Relaxed structures from a DFT study of Al(CH3)3 adsorbed on Al-terminated Al3Ta(110) precovered with 8.6 Cl per nm²

They can include metastable forms and reference structures, such as a clean host or a free molecule. Learned potentials proposed many of the starting structures, and made any amorphous part.

A slab (Al67C3Cl12H9Ta18), relaxed in rev-vdW-DF2 with the first 48 atoms held:
109
Lattice="10.8783 0 0 -2.7196 12.8247 0 0 0 27.5" pbc="T T F"
Al 1.36 2.138 6
Al 4.079 2.138 6
Al 6.799 2.138 6
Al 9.518 2.138 6
Al -1.36 6.412 6
Al 1.36 6.412 6
Al 4.079 6.412 6
Al 6.799 6.412 6
Al -1.36 10.687 6
Al 1.36 10.687 6
Al 4.079 10.687 6
Al 6.799 10.687 6
Al 0 0 7.36
Ta 2.72 0 7.36
Al 5.439 0 7.36
Ta 8.159 0 7.36
Ta 0 4.275 7.36
Al 2.72 4.275 7.36
Ta 5.439 4.275 7.36
Al 8.159 4.275 7.36
Al 0 8.55 7.36
Ta 2.72 8.55 7.36
Al 5.439 8.55 7.36
Ta 8.159 8.55 7.36
Al 1.36 2.138 8.72
Al 4.079 2.138 8.72
Al 6.799 2.138 8.72
Al 9.518 2.138 8.72
Al -1.36 6.412 8.72
Al 1.36 6.412 8.72
Al 4.079 6.412 8.72
Al 6.799 6.412 8.72
Al -1.36 10.687 8.72
Al 1.36 10.687 8.72
Al 4.079 10.687 8.72
Al 6.799 10.687 8.72
Ta 0 0 10.079
Al 2.72 0 10.079
Ta 5.439 0 10.079
Al 8.159 0 10.079
Al 0 4.275 10.079
Ta 2.72 4.275 10.079
Al 5.439 4.275 10.079
Ta 8.159 4.275 10.079
Ta 0 8.55 10.079
Al 2.72 8.55 10.079
Ta 5.439 8.55 10.079
Al 8.159 8.55 10.079
Al 4.069 2.149 11.419
Al 6.807 2.149 11.42
Al -1.354 6.446 11.449
Al 1.359 6.412 11.425
Al 4.072 6.378 11.441
Al -1.349 10.675 11.42
Al 6.791 10.677 11.419
Al 6.799 6.412 11.464
Al 1.349 2.186 11.573
Al 9.533 2.184 11.57
Al 1.371 10.639 11.574
Al 4.065 10.642 11.57
Ta 5.442 4.284 12.746
Ta -0.005 4.408 12.701
Ta 2.725 8.417 12.702
Ta 8.154 8.544 12.745
Ta 2.721 0 12.809
Ta 8.159 0.002 12.809
Al 5.439 0.026 12.87
Al 8.177 4.249 12.901
Al 2.697 4.256 12.9
Al 0.02 8.566 12.906
Al 5.423 8.579 12.901
Al 8.16 12.801 12.87
Al 4.09 2.219 14.104
Al 6.791 2.215 14.106
Al -1.37 10.608 14.103
Al 6.807 10.62 14.104
Al 1.36 6.413 14.239
Al 4.093 6.404 14.241
Al 6.795 6.413 14.285
Al 9.504 6.419 14.271
Al 1.601 1.157 14.922
Al 9.286 1.158 14.923
Cl -0.001 3.026 14.907
Cl 2.73 9.803 14.911
Al 1.123 11.665 14.921
Al 4.314 11.682 14.929
Cl 8.125 5.55 15.993
Cl 2.755 5.585 15.971
Cl -0.004 7.216 16.001
Cl 5.446 7.4 16.009
Cl 3.056 2.235 16.309
Cl 7.826 2.211 16.32
Cl -0.335 10.581 16.306
Cl 5.784 10.664 16.34
Cl 0.012 0.36 16.483
Cl 2.708 12.475 16.483
H 5.432 4.405 17.233
C 5.435 4.658 18.309
Al 5.445 6.622 18.59
H 2.868 7.094 18.574
H 8.025 7.076 18.577
H 3.787 8.618 18.595
H 4.542 4.182 18.747
H 6.323 4.173 18.746
H 7.119 8.605 18.663
C 3.765 7.585 18.982
C 7.133 7.558 19.007
H 7.284 7.593 20.101
H 3.621 7.665 20.073

A slab (Al67C3Cl12H9Ta18), relaxed in rev-vdW-DF2 with the first 48 atoms held:
109
Lattice="10.8783 0 0 -2.7196 12.8247 0 0 0 27.5" pbc="T T F"
Al 1.36 2.138 6
Al 4.079 2.138 6
Al 6.799 2.138 6
Al 9.518 2.138 6
Al -1.36 6.412 6
Al 1.36 6.412 6
Al 4.079 6.412 6
Al 6.799 6.412 6
Al -1.36 10.687 6
Al 1.36 10.687 6
Al 4.079 10.687 6
Al 6.799 10.687 6
Al 0 0 7.36
Ta 2.72 0 7.36
Al 5.439 0 7.36
Ta 8.159 0 7.36
Ta 0 4.275 7.36
Al 2.72 4.275 7.36
Ta 5.439 4.275 7.36
Al 8.159 4.275 7.36
Al 0 8.55 7.36
Ta 2.72 8.55 7.36
Al 5.439 8.55 7.36
Ta 8.159 8.55 7.36
Al 1.36 2.138 8.72
Al 4.079 2.138 8.72
Al 6.799 2.138 8.72
Al 9.518 2.138 8.72
Al -1.36 6.412 8.72
Al 1.36 6.412 8.72
Al 4.079 6.412 8.72
Al 6.799 6.412 8.72
Al -1.36 10.687 8.72
Al 1.36 10.687 8.72
Al 4.079 10.687 8.72
Al 6.799 10.687 8.72
Ta 0 0 10.079
Al 2.72 0 10.079
Ta 5.439 0 10.079
Al 8.159 0 10.079
Al 0 4.275 10.079
Ta 2.72 4.275 10.079
Al 5.439 4.275 10.079
Ta 8.159 4.275 10.079
Ta 0 8.55 10.079
Al 2.72 8.55 10.079
Ta 5.439 8.55 10.079
Al 8.159 8.55 10.079
Al 4.089 2.15 11.405
Al -1.341 6.449 11.43
Al 1.357 6.423 11.415
Al 4.077 6.38 11.382
Al 6.798 6.417 11.398
Al -1.356 10.675 11.408
Al 6.789 10.669 11.424
Al 6.798 2.137 11.453
Al 1.351 2.191 11.561
Al 9.505 2.185 11.626
Al 1.363 10.642 11.557
Al 4.082 10.625 11.603
Ta 0.025 4.408 12.714
Ta 2.723 8.428 12.683
Ta 2.697 0.006 12.788
Ta 5.452 4.298 12.762
Al 5.455 0.002 12.868
Al 10.852 0.029 12.885
Al 2.712 4.354 12.864
Al 8.192 4.409 12.86
Al 0.03 8.508 12.914
Al 5.419 8.481 12.885
Ta 8.174 8.518 12.856
Ta 5.447 12.754 12.93
Al 3.83 2.16 14.024
Al 7.369 2.208 14.068
Al 4.046 6.416 14.08
Al 6.705 6.417 14.126
Al 6.745 10.537 14.075
Al -1.367 10.624 14.074
Al -1.302 6.282 14.23
Al 1.402 6.534 14.286
Cl 2.587 9.87 14.831
Al 1.505 1.18 14.902
Cl 0.214 3.083 14.864
Al 1.053 11.709 14.88
Cl 5.542 3.155 15.217
Al 4.277 11.611 15.155
Al 9.118 0.578 15.407
Al 8.142 7.83 15.781
Cl 5.51 9.69 15.903
Cl 3.267 5.634 16.044
Cl 8.37 2.596 16.222
H 6.15 5.478 16.243
C 6.395 6.554 16.247
Cl 0.716 7.528 16.173
Cl -0.386 10.616 16.244
H 8.38 5.084 16.331
H -0.745 5.311 16.273
C 9.167 5.839 16.258
Cl 2.886 2.18 16.374
H 5.459 7.108 16.388
Cl 2.423 12.503 16.481
Cl 0.194 0.298 16.577
H 9.203 6.406 17.204
H 6.938 6.651 17.201
Cl 5.369 12.43 17.212
H 8.092 9.938 17.351
C 8.27 8.861 17.464
H -1.621 8.725 17.929
H 7.506 8.481 18.162

A slab (Al67C3Cl12H9Ta18), relaxed in rev-vdW-DF2 with the first 48 atoms held:
109
Lattice="10.8783 0 0 -2.7196 12.8247 0 0 0 27.5" pbc="T T F"
Al 1.36 2.138 6
Al 4.079 2.138 6
Al 6.799 2.138 6
Al 9.518 2.138 6
Al -1.36 6.412 6
Al 1.36 6.412 6
Al 4.079 6.412 6
Al 6.799 6.412 6
Al -1.36 10.687 6
Al 1.36 10.687 6
Al 4.079 10.687 6
Al 6.799 10.687 6
Al 0 0 7.36
Ta 2.72 0 7.36
Al 5.439 0 7.36
Ta 8.159 0 7.36
Ta 0 4.275 7.36
Al 2.72 4.275 7.36
Ta 5.439 4.275 7.36
Al 8.159 4.275 7.36
Al 0 8.55 7.36
Ta 2.72 8.55 7.36
Al 5.439 8.55 7.36
Ta 8.159 8.55 7.36
Al 1.36 2.138 8.72
Al 4.079 2.138 8.72
Al 6.799 2.138 8.72
Al 9.518 2.138 8.72
Al -1.36 6.412 8.72
Al 1.36 6.412 8.72
Al 4.079 6.412 8.72
Al 6.799 6.412 8.72
Al -1.36 10.687 8.72
Al 1.36 10.687 8.72
Al 4.079 10.687 8.72
Al 6.799 10.687 8.72
Ta 0 0 10.079
Al 2.72 0 10.079
Ta 5.439 0 10.079
Al 8.159 0 10.079
Al 0 4.275 10.079
Ta 2.72 4.275 10.079
Al 5.439 4.275 10.079
Ta 8.159 4.275 10.079
Ta 0 8.55 10.079
Al 2.72 8.55 10.079
Ta 5.439 8.55 10.079
Al 8.159 8.55 10.079
Al 4.077 2.153 11.418
Al 6.787 2.153 11.381
Al -1.35 6.437 11.433
Al 1.368 6.403 11.389
Al 4.084 6.382 11.428
Al 6.787 6.417 11.409
Al -1.352 10.674 11.417
Al 6.791 10.679 11.42
Al 1.357 2.181 11.583
Al 9.514 2.186 11.586
Al 1.36 10.619 11.587
Al 4.068 10.637 11.567
Ta 0.006 4.378 12.7
Ta 2.732 8.415 12.702
Al 5.441 0.025 12.846
Ta 5.444 4.311 12.794
Ta 8.153 8.549 12.751
Ta 0.001 12.811 12.822
Ta 5.442 12.808 12.84
Al 2.704 4.323 12.897
Al 8.188 4.374 12.92
Al 5.422 8.549 12.894
Al 8.151 12.803 12.856
Al 0.011 8.493 12.957
Al 7.075 2.172 13.95
Al 3.851 2.173 14.073
Al 1.346 6.389 14.102
Al 6.835 6.501 14.119
Al -1.365 10.594 14.099
Al 6.796 10.589 14.113
Al 9.52 6.396 14.238
Al 4.082 6.463 14.272
Cl -0.037 2.914 14.887
Cl 2.728 9.803 14.885
Al 1.129 11.636 14.909
Al 4.297 11.66 14.941
Al 1.53 1.048 14.95
Al 9.29 1.009 15.073
Cl 5.589 3.234 15.354
Cl 2.484 5.993 16.064
Cl 5.709 6.784 16.082
Cl -0.258 10.389 16.229
Cl 5.706 10.474 16.276
Cl 2.813 2.238 16.357
Cl 9.381 5.896 16.42
Cl 0.107 0.088 16.472
Cl 2.684 12.479 16.471
Cl 8.201 1.88 16.749
H 8.16 8.897 16.907
H 0.816 8.123 17.842
C 8.149 8.793 18.006
H 7.101 8.62 18.301
H 8.454 9.768 18.424
Al -1.551 7.312 18.6
C 0.39 7.655 18.744
H 0.963 6.734 18.938
H 7.52 5.568 19.248
C 8.512 5.847 19.64
H 0.597 8.343 19.584
H 9.133 4.937 19.653
H 8.364 6.147 20.692

A slab (Al67C3Cl12H9Ta18), relaxed in rev-vdW-DF2 with the first 48 atoms held:
109
Lattice="10.8783 0 0 -2.7196 12.8247 0 0 0 27.5" pbc="T T F"
Al 1.36 2.138 6
Al 4.079 2.138 6
Al 6.799 2.138 6
Al 9.518 2.138 6
Al -1.36 6.412 6
Al 1.36 6.412 6
Al 4.079 6.412 6
Al 6.799 6.412 6
Al -1.36 10.687 6
Al 1.36 10.687 6
Al 4.079 10.687 6
Al 6.799 10.687 6
Al 0 0 7.36
Ta 2.72 0 7.36
Al 5.439 0 7.36
Ta 8.159 0 7.36
Ta 0 4.275 7.36
Al 2.72 4.275 7.36
Ta 5.439 4.275 7.36
Al 8.159 4.275 7.36
Al 0 8.55 7.36
Ta 2.72 8.55 7.36
Al 5.439 8.55 7.36
Ta 8.159 8.55 7.36
Al 1.36 2.138 8.72
Al 4.079 2.138 8.72
Al 6.799 2.138 8.72
Al 9.518 2.138 8.72
Al -1.36 6.412 8.72
Al 1.36 6.412 8.72
Al 4.079 6.412 8.72
Al 6.799 6.412 8.72
Al -1.36 10.687 8.72
Al 1.36 10.687 8.72
Al 4.079 10.687 8.72
Al 6.799 10.687 8.72
Ta 0 0 10.079
Al 2.72 0 10.079
Ta 5.439 0 10.079
Al 8.159 0 10.079
Al 0 4.275 10.079
Ta 2.72 4.275 10.079
Al 5.439 4.275 10.079
Ta 8.159 4.275 10.079
Ta 0 8.55 10.079
Al 2.72 8.55 10.079
Ta 5.439 8.55 10.079
Al 8.159 8.55 10.079
Al 4.074 2.155 11.419
Al 6.787 2.152 11.381
Al -1.359 6.432 11.402
Al 1.358 6.41 11.415
Al 4.086 6.387 11.391
Al 6.792 6.413 11.445
Al -1.347 10.669 11.419
Al 6.791 10.677 11.418
Al 1.362 2.195 11.6
Al 9.518 2.182 11.582
Al 1.369 10.626 11.58
Al 4.065 10.642 11.571
Ta -0.007 4.391 12.716
Ta 2.731 8.422 12.695
Ta 8.152 8.54 12.744
Ta 5.448 4.31 12.8
Ta 0 12.806 12.826
Ta 5.441 12.807 12.848
Al 5.44 0.022 12.851
Al 8.179 4.351 12.871
Al 0.015 8.5 12.936
Al 5.428 8.558 12.88
Al 8.152 12.807 12.859
Al 2.697 4.353 12.957
Al 7.066 2.166 13.954
Al 3.877 2.168 14.074
Al -1.356 6.407 14.125
Al 4.079 6.474 14.094
Al -1.373 10.589 14.096
Al 6.801 10.588 14.109
Al 1.354 6.418 14.215
Al 6.819 6.514 14.3
Al 1.526 1.072 14.937
Cl -0.076 2.923 14.902
Cl 2.74 9.797 14.889
Al 1.117 11.612 14.915
Al 4.302 11.646 14.95
Al 9.283 0.995 15.092
Cl 5.635 3.266 15.369
Cl 8.378 5.926 16.072
Cl 5.177 6.83 16.073
Cl -0.278 10.339 16.229
Cl 2.835 2.3 16.299
Cl 5.743 10.45 16.286
Cl 1.238 6.735 16.424
Cl 0.141 0.109 16.48
Cl 2.672 12.458 16.475
Cl 8.173 1.771 16.792
H -0.793 4.202 17.873
H 3.619 4.668 17.903
H 0.576 3.076 18.001
C 0.091 3.942 18.478
C 3.25 5.167 18.814
Al 1.298 5.477 18.773
H 3.826 6.098 18.935
H -0.467 7.308 19.304
H -0.298 3.591 19.451
H 1.171 7.974 19.501
H 3.518 4.51 19.661
C 0.551 7.076 19.656
H 0.482 6.922 20.747

A slab (Al66Cl12Ta18), relaxed in rev-vdW-DF2 with the first 48 atoms held:
96
Lattice="10.8783 0 0 -2.7196 12.8247 0 0 0 27.5" pbc="T T F"
Al 1.36 2.138 6
Al 4.079 2.138 6
Al 6.799 2.138 6
Al 9.518 2.138 6
Al -1.36 6.412 6
Al 1.36 6.412 6
Al 4.079 6.412 6
Al 6.799 6.412 6
Al -1.36 10.687 6
Al 1.36 10.687 6
Al 4.079 10.687 6
Al 6.799 10.687 6
Al 0 0 7.36
Ta 2.72 0 7.36
Al 5.439 0 7.36
Ta 8.159 0 7.36
Ta 0 4.275 7.36
Al 2.72 4.275 7.36
Ta 5.439 4.275 7.36
Al 8.159 4.275 7.36
Al 0 8.55 7.36
Ta 2.72 8.55 7.36
Al 5.439 8.55 7.36
Ta 8.159 8.55 7.36
Al 1.36 2.138 8.72
Al 4.079 2.138 8.72
Al 6.799 2.138 8.72
Al 9.518 2.138 8.72
Al -1.36 6.412 8.72
Al 1.36 6.412 8.72
Al 4.079 6.412 8.72
Al 6.799 6.412 8.72
Al -1.36 10.687 8.72
Al 1.36 10.687 8.72
Al 4.079 10.687 8.72
Al 6.799 10.687 8.72
Ta 0 0 10.079
Al 2.72 0 10.079
Ta 5.439 0 10.079
Al 8.159 0 10.079
Al 0 4.275 10.079
Ta 2.72 4.275 10.079
Al 5.439 4.275 10.079
Ta 8.159 4.275 10.079
Ta 0 8.55 10.079
Al 2.72 8.55 10.079
Ta 5.439 8.55 10.079
Al 8.159 8.55 10.079
Al 6.807 2.15 11.418
Al 4.07 2.15 11.417
Al -1.353 6.447 11.448
Al 1.36 6.413 11.424
Al 4.073 6.377 11.449
Al -1.348 10.675 11.417
Al 6.791 10.676 11.418
Al 6.799 6.411 11.472
Al 1.349 2.186 11.573
Al 9.533 2.184 11.569
Al 1.372 10.639 11.573
Al 4.065 10.641 11.57
Ta 5.443 4.281 12.745
Ta -0.005 4.408 12.702
Ta 2.725 8.417 12.702
Ta 8.157 8.544 12.745
Ta 2.721 0 12.808
Ta 8.16 0 12.809
Al 5.44 0.026 12.866
Al 2.7 4.257 12.904
Al 8.176 4.25 12.904
Al 0.021 8.567 12.903
Al 5.423 8.577 12.904
Al 8.16 12.8 12.866
Al 4.089 2.217 14.098
Al 6.79 2.213 14.099
Al -1.368 10.609 14.098
Al 6.811 10.615 14.099
Al 1.36 6.412 14.235
Al 4.092 6.409 14.268
Al 6.798 6.417 14.31
Al 9.506 6.416 14.268
Al 1.599 1.155 14.916
Al 9.285 1.157 14.917
Cl 0 3.023 14.908
Cl 2.722 9.802 14.908
Al 1.125 11.666 14.914
Al 4.316 11.671 14.917
Cl 8.154 5.546 16.011
Cl 2.725 5.575 15.987
Cl -0.003 7.248 15.988
Cl 5.441 7.28 16.014
Cl 3.055 2.223 16.315
Cl 7.825 2.207 16.323
Cl -0.333 10.601 16.314
Cl 5.776 10.618 16.321
Cl 0.006 0.355 16.48
Cl 2.716 12.471 16.48
